First-principles data

- dissociation step *CNH → *NH + *C on the (10-15) facet of Ru: rev-vdW-DF2 d_TS(C-N), breaking bond 2.07 Å, abs(ν_imag) at the TS, rigid slab 421 cm⁻¹, total net Bader charge of the adsorbed species in the TS geometry -1.06 e, ZPE correction to E_a,fwd -0.07 eV
- elementary step CH₂NH₂(ad) → CH₂(ad) + NH₂(ad) on ε-TaN(10-11) terminated by N atoms: rev-vdW-DF2 d_TS(C-N), breaking bond 2.05 Å, abs(ν_imag) at the TS, rigid slab 446 cm⁻¹, total net Bader charge of the adsorbed species in the TS geometry -0.76 e, ZPE correction to E_a,fwd -0.15 eV
- the reaction CH3NCH* → CH3N* + CH* on Si-terminated C54-TiSi2(111): rev-vdW-DF2 (remark: the surface itself rearranges) d_TS(C-N), breaking bond 1.94 Å, abs(ν_imag) at the TS, rigid slab 316 cm⁻¹, total net Bader charge of the adsorbed species in the TS geometry -2.22 e, ZPE correction to E_a,fwd -0.10 eV